DFT results

According to r²SCAN, Ge1 Si2 Sr5 in I4/mcm has a modulus of rigidity of 23.5 GPa, a Young's modulus E of 57.0 GPa, a transverse contraction ratio of 0.22, a ρ_calc of 3.62 g cm⁻³, a bulk modulus (K) of 33.3 GPa and an A^U of 0.26.
At the r²SCAN level, Ba1 Ge1 Mg1 in P4/nmm shows a ρλ product along the least favorable axis of 302 ×10⁻¹⁶ Ω m².
According to r2SCAN+rVV10, C2H16N2Na4O16P4Zn in P-1 has a modulus of rigidity of 25.1 GPa, a Young's modulus E of 64.2 GPa, a transverse contraction ratio of 0.28, a ρ_calc of 2.46 g cm⁻³, a bulk modulus (K) of 46.7 GPa and an A^U of 0.77.
At the r2SCAN+rVV10 level, CoNbTe2 in P21/c shows a largest sphere-integrated spin magnetic moment of 1.23 μB, a splitting between spin-up and spin-down bands averaged over the top 1 eV of filled states of 0.048 eV, an average spin splitting in the lowest 1 eV of unoccupied states of 0.048 eV, a maximum current spin polarization of 6 % and a ΔE (lowest non-altermagnetic order minus lowest altermagnetic order) of -5.6 meV per magnetic atom.
According to r²SCAN, Fe2 Ni9 Zn1 in P4/mmm has a magnetisation μ0M of 1.05 T and a spin polarization P at the Fermi energy of -35 %.
At the r2SCAN+rVV10 level, C6H14S2Te in P-1 shows an energy above the convex hull of 37 meV per atom, a cohesive energy Ec of 3.97 eV atom⁻¹, a ρ_calc of 1.90 g cm⁻³ and a formation enthalpy with spin-orbit coupling of -0.159 eV atom⁻¹.
According to r2SCAN+U, perovskite MnTiO3 has a spacing between the uppermost valence band and the next one of like spin of 0.00 eV.
According to r2SCAN + SOC, S2 Se1 Tl6 in P31m has a spin-splitting energy ΔE (VB) of 55 meV and a spin splitting of the conduction band of 24 meV.